{"formula": "TaTiCN", "sg": "P-6m2", "xc": "TPSS", "theoretical energy band gap [eV]": 0.00}
{"formula": "In2Al3N5", "sg": "R-3m", "xc": "DD-PBE0", "theoretical energy band gap [eV]": 3.48}